Relaxed structures from a DFT study of Ga on Si's site at the perfect screw dislocation in SiC (F-43m)

They can include metastable forms and reference structures, such as a clean host or a free molecule. Learned potentials proposed many of the starting structures, and made any amorphous part.

The defect in the dipole's cell (C288GaSi287, charge +1), relaxed in r2SCAN:
576
Lattice="16.3671 -15.1168 1.5399 15.8743 15.1168 -1.5401 0 0 12.3218" pbc="T T T"
Si 23.153 7.876 -0.758
C 10.64 7.187 -0.56
C 21.358 7.281 -0.604
Si 10.641 5.303 -0.511
Si 12.421 7.831 -0.458
Si 19.55 10.429 -0.465
C 14.234 4.71 -0.377
C 19.577 4.766 -0.445
Si 16.006 5.361 -0.376
C 15.999 7.247 -0.409
Si 17.776 7.896 -0.443
C 12.417 9.717 -0.429
C 17.769 9.783 -0.401
Si 14.192 10.367 -0.363
Si 14.259 2.824 -0.267
C 14.172 12.253 -0.252
Si 15.936 12.912 -0.224
Si 17.87 0.345 -0.024
Si 31.345 0.308 0.016
C 15.881 14.797 -0.03
C 10.923 -0.391 0.053
C 21.471 -0.275 0.065
Si 4.423 0.37 0.068
C 19.791 -2.8 0.334
Si 10.877 -2.279 0.299
C 4.373 2.249 0.299
Si 27.693 2.789 0.312
Si 21.578 -2.181 0.42
C 25.897 2.128 0.388
C 9.128 -2.989 0.523
Si 6.147 2.867 0.507
Si 9.095 -4.815 0.598
C 6.142 4.753 0.588
C 23.399 -5.346 0.683
Si 24.065 5.349 0.678
C 24.064 7.232 0.727
C 7.284 -5.36 0.835
Si 7.937 5.336 0.823
C 7.942 7.226 0.781
Si 25.185 -4.748 0.922
C 22.259 4.778 0.884
Si 9.737 7.823 0.936
C 25.161 -2.812 1.002
Si 22.233 2.919 0.96
Si 20.461 7.912 0.977
C 20.459 9.8 1.028
Si 5.422 -2.135 1.142
C 8.271 -0.462 1.123
C 9.804 2.144 1.08
C 11.551 4.683 1.073
Si 13.328 5.328 1.138
Si 18.679 5.391 1.106
C 13.32 7.215 1.099
C 18.678 7.274 1.079
Si 15.098 7.863 1.132
Si 11.516 10.343 1.097
C 3.65 -2.797 1.198
Si 26.955 -2.249 1.217
C 20.483 2.25 1.21
Si 11.574 2.795 1.184
C 16.906 4.74 1.173
C 15.088 9.749 1.168
Si 16.863 10.4 1.167
C 15.162 2.195 1.311
Si 16.922 2.854 1.285
C 16.836 12.286 1.281
C 26.847 -0.369 1.453
C 18.759 -0.291 1.547
Si 1.754 0.34 1.547
Si 9.947 0.266 1.466
Si 15.222 0.309 1.519
Si 28.659 0.284 1.542
Si 20.493 0.373 1.515
C 5.318 -0.256 1.576
C 13.473 -0.35 1.563
C 15.41 -12.921 1.744
Si 17.177 -12.266 1.77
C 17.085 -2.833 1.778
Si 13.518 -2.235 1.753
Si 18.849 -2.18 1.804
C 28.598 2.164 1.8
Si 3.475 2.875 1.841
C 17.154 -10.379 1.878
Si 13.578 -9.791 1.911
Si 18.93 -9.735 1.943
Si 15.346 -7.257 1.921
C 15.335 -5.369 1.886
Si 17.11 -4.722 1.89
C 11.755 -2.887 1.855
C 11.793 -10.437 1.971
C 13.566 -7.904 1.952
C 18.924 -7.847 1.972
C 20.705 -5.322 2.031
Si 11.764 -4.771 1.958
Si 8.181 -2.248 2.01
Si 9.985 -7.283 2.115
Si 20.707 -7.213 2.073
C 9.985 -5.406 2.118
C 22.507 -2.799 2.087
Si 6.998 0.444 2.108
C 7.053 2.308 2.1
Si 24.989 2.812 2.072
C 24.989 4.701 2.143
Si 22.497 -4.708 2.168
Si 23.156 7.881 2.322
Si 6.377 -4.693 2.439
C 23.188 2.355 2.406
C 8.858 4.696 2.436
C 26.105 -5.413 2.476
C 6.386 -2.793 2.537
Si 8.858 2.803 2.5
Si 21.36 5.394 2.478
C 10.636 7.203 2.522
C 21.363 7.275 2.479
Si 24.311 -2.277 2.619
C 19.58 4.764 2.636
Si 10.644 5.313 2.569
Si 12.419 7.837 2.622
Si 17.774 7.893 2.637
Si 19.548 10.422 2.615
C 27.871 -2.886 2.741
C 14.229 4.704 2.703
Si 16.003 5.358 2.705
C 15.997 7.244 2.671
C 12.41 9.724 2.651
C 17.767 9.779 2.679
Si 14.187 10.371 2.717
Si 2.728 -2.174 2.804
Si 29.639 -2.234 2.843
C 12.48 2.16 2.787
C 17.823 2.227 2.845
Si 14.251 2.816 2.815
Si 19.581 2.884 2.751
C 14.163 12.258 2.828
Ga 23.029 0.504 2.886
Si 15.931 12.914 2.858
C 29.595 -0.348 3.03
C 10.732 -0.375 3.138
C 2.631 -0.291 3.054
C 16.124 -0.321 3.087
C 21.309 -0.322 3.096
Si 12.533 0.279 3.052
Si 17.865 0.339 3.056
Si 26.082 0.26 3.137
Si 31.349 0.309 3.076
Si 4.366 0.36 3.14
C 15.868 14.8 3.054
C 18.075 -12.891 3.288
Si 14.503 -12.299 3.317
C 14.418 -2.865 3.309
Si 16.178 -2.208 3.282
C 14.476 -10.412 3.427
Si 16.254 -9.763 3.427
Si 14.438 -4.751 3.418
C 19.75 -2.825 3.412
Si 10.834 -2.251 3.379
C 4.371 2.25 3.38
Si 27.698 2.797 3.405
C 19.826 -10.359 3.491
C 16.242 -7.876 3.462
Si 12.671 -7.281 3.51
Si 18.02 -7.233 3.495
C 12.666 -5.399 3.484
C 18.008 -5.347 3.457
Si 19.785 -4.708 3.526
Si 21.513 -2.168 3.483
C 24.47 -0.542 3.51
C 25.922 2.141 3.498
Si 10.899 -9.8 3.558
Si 21.606 -9.731 3.634
C 10.892 -7.921 3.609
C 21.605 -7.85 3.646
C 9.046 -2.819 3.599
Si 6.136 2.922 3.598
Si 9.065 -4.741 3.676
C 6.138 4.782 3.676
Si 23.398 -7.257 3.808
C 23.404 -5.373 3.765
Si 24.066 5.344 3.755
C 24.063 7.229 3.805
C 7.279 -5.346 3.916
Si 7.94 5.341 3.906
C 7.943 7.227 3.865
Si 25.219 -4.843 4.006
C 22.265 4.761 3.984
Si 9.739 7.818 4.038
C 25.256 -3.024 4.094
Si 22.249 2.89 4.058
Si 20.457 7.907 4.056
C 20.453 9.791 4.109
Si 5.423 -2.157 4.22
C 9.785 2.116 4.183
C 11.545 4.673 4.153
Si 13.325 5.323 4.218
Si 18.677 5.388 4.185
C 13.319 7.212 4.177
C 18.675 7.271 4.159
Si 15.097 7.862 4.211
C 15.089 9.75 4.246
Si 11.518 10.334 4.192
Si 16.865 10.402 4.245
C 3.649 -2.808 4.276
Si 27.001 -2.286 4.304
C 20.483 2.247 4.291
Si 11.564 2.78 4.271
C 16.905 4.738 4.253
C 15.161 2.194 4.389
Si 16.922 2.853 4.364
C 16.839 12.289 4.358
C 27.062 -0.392 4.549
C 13.471 -0.354 4.612
C 5.26 -0.291 4.633
C 18.741 -0.293 4.645
Si 1.751 0.341 4.638
Si 15.217 0.307 4.582
Si 28.751 0.28 4.628
Si 6.98 0.417 4.624
Si 20.481 0.358 4.573
Si 9.901 0.241 4.725
C 15.409 -12.922 4.82
Si 17.177 -12.267 4.848
Si 13.512 -2.239 4.822
C 11.75 -2.894 4.912
C 17.076 -2.835 4.864
Si 18.838 -2.181 4.884
C 28.621 2.164 4.881
Si 3.474 2.875 4.925
C 17.153 -10.381 4.958
Si 13.578 -9.788 4.995
Si 18.929 -9.738 5.023
C 13.567 -7.902 5.036
Si 15.345 -7.257 5.003
C 15.333 -5.37 4.97
Si 11.762 -4.776 5.026
Si 17.106 -4.724 4.972
C 11.798 -10.433 5.057
C 18.921 -7.852 5.052
C 20.696 -5.336 5.107
C 22.484 -2.835 5.133
Si 9.984 -7.286 5.177
Si 20.704 -7.222 5.152
C 9.982 -5.408 5.168
Si 22.485 -4.724 5.234
C 24.413 -0.512 5.174
C 7.042 2.239 5.158
Si 24.969 2.797 5.155
C 24.97 4.69 5.228
Si 8.175 -2.3 5.267
Si 23.153 7.874 5.403
Si 6.367 -4.708 5.527
Si 24.3 -2.336 5.507
C 23.163 2.222 5.549
C 8.849 4.688 5.516
C 26.108 -5.422 5.595
C 6.367 -2.821 5.638
C 8.265 -0.471 5.609
Si 8.838 2.794 5.579
Si 21.354 5.402 5.557
C 10.642 7.183 5.604
C 21.359 7.277 5.557
C 19.577 4.764 5.716
Si 10.642 5.301 5.651
Si 12.422 7.828 5.704
Si 17.775 7.896 5.717
C 12.42 9.714 5.734
Si 19.549 10.429 5.694
C 27.875 -2.898 5.848
Si 19.582 2.883 5.824
C 14.233 4.709 5.784
Si 16.005 5.361 5.784
C 15.998 7.247 5.751
C 17.768 9.783 5.76
Si 14.193 10.366 5.799
Si 2.733 -2.167 5.883
Si 29.64 -2.239 5.937
C 12.498 2.164 5.869
C 17.821 2.228 5.927
Si 14.259 2.823 5.894
C 14.174 12.252 5.91
Si 15.937 12.912 5.938
Si 26.042 0.235 6.034
C 29.602 -0.353 6.146
C 2.66 -0.284 6.139
C 21.377 -0.295 6.146
Si 12.617 0.28 6.131
Si 17.848 0.341 6.135
Si 23.105 0.401 6.123
C 15.882 14.798 6.132
C 10.924 -0.392 6.215
C 16.102 -0.32 6.173
Si 31.349 0.308 6.177
Si 4.423 0.37 6.229
C 18.074 -12.89 6.37
Si 14.512 -12.293 6.398
C 14.407 -2.862 6.391
Si 16.169 -2.207 6.363
C 14.482 -10.408 6.508
Si 16.257 -9.76 6.507
C 16.245 -7.874 6.543
C 18.013 -5.342 6.537
Si 14.432 -4.749 6.499
C 19.766 -2.814 6.488
Si 10.877 -2.28 6.46
Si 21.538 -2.168 6.547
C 4.373 2.249 6.46
Si 27.692 2.784 6.474
C 19.827 -10.357 6.573
Si 10.889 -9.802 6.639
Si 12.665 -7.28 6.591
Si 18.023 -7.23 6.575
C 12.656 -5.394 6.565
Si 19.792 -4.704 6.602
C 25.906 2.115 6.558
Si 21.606 -9.722 6.724
C 10.88 -7.913 6.691
C 21.607 -7.84 6.73
C 9.128 -2.99 6.685
Si 6.147 2.867 6.668
C 6.143 4.754 6.749
C 23.401 -5.351 6.843
Si 9.095 -4.816 6.759
Si 24.064 5.351 6.837
Si 23.402 -7.246 6.89
C 7.943 7.226 6.943
C 24.064 7.234 6.889
C 7.284 -5.362 6.996
Si 7.937 5.336 6.984
Si 25.191 -4.761 7.085
Si 22.252 2.925 7.12
C 22.26 4.783 7.057
Si 9.738 7.821 7.1
Si 20.46 7.915 7.135
C 25.174 -2.838 7.166
C 9.805 2.144 7.242
C 11.551 4.683 7.235
C 18.677 7.276 7.239
C 20.459 9.802 7.188
Si 5.422 -2.135 7.303
C 8.271 -0.462 7.284
Si 11.574 2.795 7.346
C 16.905 4.741 7.334
Si 13.329 5.327 7.299
Si 18.677 5.392 7.264
C 13.321 7.214 7.261
Si 15.098 7.863 7.293
C 15.089 9.749 7.33
Si 11.519 10.339 7.26
Si 16.864 10.4 7.328
C 3.65 -2.797 7.358
Si 26.963 -2.259 7.38
C 20.489 2.256 7.368
Si 16.921 2.856 7.444
C 16.837 12.286 7.442
C 15.161 2.196 7.474
C 26.868 -0.378 7.616
Si 9.948 0.266 7.628
Si 20.484 0.371 7.624
C 5.318 -0.255 7.737
C 13.473 -0.35 7.729
C 18.757 -0.291 7.717
Si 1.755 0.341 7.709
Si 15.22 0.31 7.686
Si 28.67 0.281 7.701
C 15.412 -12.921 7.904
Si 17.179 -12.265 7.93
C 17.083 -2.832 7.94
Si 13.518 -2.236 7.917
C 17.155 -10.378 8.039
C 15.335 -5.369 8.048
Si 17.109 -4.721 8.05
C 11.755 -2.888 8.017
Si 18.846 -2.179 7.959
C 28.605 2.163 7.96
Si 3.476 2.876 8.002
C 11.792 -10.441 8.133
Si 13.577 -9.792 8.072
Si 18.931 -9.734 8.104
C 13.566 -7.905 8.114
C 18.925 -7.846 8.133
Si 15.345 -7.257 8.081
Si 11.764 -4.771 8.12
Si 20.708 -7.211 8.233
C 20.706 -5.318 8.188
C 22.508 -2.793 8.23
Si 8.181 -2.248 8.171
Si 24.989 2.814 8.229
Si 9.985 -7.283 8.276
C 9.985 -5.406 8.28
Si 22.497 -4.703 8.32
Si 6.998 0.445 8.269
C 7.053 2.308 8.261
C 24.982 4.701 8.305
Si 23.156 7.886 8.482
C 26.107 -5.415 8.642
Si 6.377 -4.692 8.599
Si 23.137 0.45 8.604
C 23.176 2.315 8.614
C 8.858 4.696 8.597
Si 21.356 5.41 8.635
C 21.361 7.286 8.638
C 6.386 -2.792 8.697
Si 24.307 -2.269 8.74
Si 8.859 2.804 8.661
Si 10.644 5.313 8.731
C 10.637 7.204 8.685
C 19.579 4.771 8.794
C 15.997 7.244 8.832
Si 12.42 7.836 8.784
Si 17.775 7.894 8.798
C 12.412 9.724 8.814
C 17.768 9.779 8.84
Si 19.548 10.424 8.775
C 27.876 -2.89 8.905
C 12.48 2.161 8.949
Si 19.58 2.894 8.897
C 14.229 4.705 8.865
Si 16.003 5.359 8.866
Si 14.189 10.37 8.879
Si 2.729 -2.173 8.965
Si 29.642 -2.236 9.005
C 17.827 2.231 9.006
Si 14.251 2.818 8.977
C 14.164 12.258 8.991
Si 15.931 12.914 9.02
C 2.631 -0.291 9.216
C 29.595 -0.35 9.195
C 21.465 -0.246 9.212
Si 12.532 0.28 9.215
Si 17.875 0.348 9.215
Si 31.35 0.31 9.239
C 15.867 14.799 9.216
C 10.732 -0.375 9.3
C 16.135 -0.318 9.257
Si 26.095 0.273 9.272
Si 4.366 0.361 9.301
C 18.077 -12.889 9.449
Si 16.185 -2.206 9.446
Si 14.507 -12.298 9.477
C 14.424 -2.863 9.473
Si 10.835 -2.25 9.541
C 4.371 2.251 9.541
C 14.478 -10.41 9.588
Si 16.256 -9.76 9.587
C 16.246 -7.872 9.623
C 12.667 -5.398 9.645
C 18.017 -5.336 9.617
Si 14.44 -4.749 9.58
C 19.774 -2.797 9.566
Si 21.545 -2.148 9.629
C 24.42 -0.462 9.585
Si 27.709 2.804 9.561
C 19.828 -10.356 9.652
Si 10.898 -9.801 9.718
Si 12.672 -7.281 9.671
Si 18.025 -7.226 9.656
Si 19.797 -4.696 9.683
C 25.933 2.151 9.651
Si 21.608 -9.728 9.794
C 10.891 -7.922 9.77
C 21.607 -7.845 9.806
Si 9.066 -4.739 9.836
C 9.046 -2.818 9.761
Si 6.136 2.923 9.758
C 6.138 4.784 9.837
C 23.405 -5.363 9.922
Si 24.063 5.356 9.912
Si 23.399 -7.251 9.967
C 7.943 7.232 10.025
C 24.064 7.237 9.965
C 7.28 -5.342 10.077
C 22.26 4.783 10.137
Si 7.941 5.344 10.066
Si 25.217 -4.825 10.16
C 25.247 -2.991 10.235
Si 22.25 2.924 10.169
Si 9.737 7.826 10.197
Si 20.456 7.912 10.218
C 9.785 2.117 10.343
C 11.545 4.674 10.315
Si 18.677 5.391 10.346
C 13.319 7.213 10.339
C 18.675 7.273 10.32
C 20.452 9.794 10.271
C 3.65 -2.807 10.437
Si 5.424 -2.156 10.381
C 20.49 2.275 10.443
Si 11.564 2.781 10.433
C 16.905 4.74 10.414
Si 13.326 5.324 10.379
Si 15.098 7.863 10.372
C 15.089 9.75 10.408
Si 11.516 10.339 10.352
Si 16.866 10.402 10.407
Si 27.001 -2.284 10.459
Si 16.922 2.856 10.524
C 16.84 12.289 10.52
C 15.162 2.196 10.55
C 27.042 -0.388 10.702
Si 15.221 0.31 10.746
Si 20.523 0.412 10.667
C 13.474 -0.352 10.774
C 5.26 -0.29 10.794
C 18.802 -0.284 10.805
Si 1.751 0.341 10.799
Si 28.745 0.282 10.788
Si 6.98 0.418 10.785
Si 9.901 0.242 10.886
C 15.411 -12.921 10.982
Si 17.179 -12.266 11.009
C 17.097 -2.825 11.026
Si 13.515 -2.237 10.983
Si 18.866 -2.176 11.049
C 28.621 2.166 11.041
C 17.155 -10.379 11.118
C 15.34 -5.365 11.131
Si 17.116 -4.717 11.133
C 11.752 -2.892 11.073
Si 3.474 2.876 11.086
C 11.801 -10.428 11.217
Si 13.582 -9.785 11.154
Si 18.931 -9.735 11.184
C 13.57 -7.899 11.196
C 18.924 -7.848 11.213
Si 15.349 -7.252 11.164
Si 11.763 -4.774 11.187
Si 9.985 -7.282 11.337
Si 20.706 -7.218 11.312
C 9.983 -5.405 11.328
C 20.701 -5.327 11.267
C 22.489 -2.822 11.294
C 24.392 -0.478 11.263
C 7.042 2.24 11.319
Si 24.99 2.817 11.289
Si 22.488 -4.719 11.394
Si 8.175 -2.299 11.428
C 24.971 4.699 11.382
Si 6.367 -4.706 11.688
Si 24.293 -2.315 11.652
C 23.158 2.277 11.661
Si 8.838 2.796 11.739
C 8.849 4.689 11.676
Si 21.353 5.409 11.714
C 26.102 -5.407 11.751
C 6.367 -2.82 11.8
C 8.264 -0.47 11.771
Si 22.992 0.491 11.812
C 27.869 -2.892 12.007
Si 2.734 -2.168 12.044
C 12.498 2.165 12.03
Si 19.58 2.888 11.989
Si 29.637 -2.238 12.098
C 17.823 2.229 12.084
Si 26.041 0.264 12.19
C 29.592 -0.352 12.307
C 2.661 -0.285 12.3
C 16.118 -0.317 12.326
Si 12.617 0.28 12.291
C 18.074 -12.89 12.531
Si 16.178 -2.204 12.524
Si 14.514 -12.292 12.559
C 14.413 -2.859 12.55
C 14.483 -10.407 12.669
C 19.827 -10.356 12.733
Si 16.259 -9.758 12.668
C 16.248 -7.871 12.703
Si 18.027 -7.227 12.737
C 12.659 -5.391 12.725
C 18.02 -5.336 12.699
Si 14.435 -4.746 12.66
Si 10.893 -9.796 12.798
Si 12.668 -7.277 12.752
Si 19.801 -4.699 12.767
Si 21.607 -9.721 12.885
C 10.881 -7.909 12.85
C 21.608 -7.838 12.891
Si 23.402 -7.243 13.051
